When diffusion of magnesium along the Σ3 (111)[1$\bar{1}$0] symmetrical tilt grain boundary in face-centered cubic copper is calculated with DFT (r2SCAN) (remark: this method missed its lab check), the segregation energy, E$_{seg}$, with respect to the most stable bulk site in Cu (negative for attraction) is 0.00 eV.